Q: What does HISS give for Cu3Ge (100) (I4/mmm) (t_film = 7.3 Å)?
A: The work function is 4.55 eV.
Experimentally, Cu3Ge (ε1 (orthorhombic), Pmmn) has a work function of 4.47 eV (film, epitaxial on c-plane sapphire, twinned, average over surface, KPFM).

Q: What does HSE06+D3 give for Li2PdBr6 (P-31m)?
A: The calculated smallest direct gap is 2.325 eV.